tetragonal Cr1 Pt1 [P4/mmm] / PBEsol+DMFT / largest lasting moment of a d shell in the paramagnet 1.545 μB / largest instantaneous moment of a d shell 2.558 μB / mass enhancement of the quasiparticles 2.820